| Crystal | Space group | Theory | Cell volume per atom [Å3/atom] |
|---|---|---|---|
| Co1 Nb1 Pt1 Si2 | I-4m2 | TM | 13.8 |
| Bi1 Li1 Rb2 | Cmcm | HSE | 41.6 |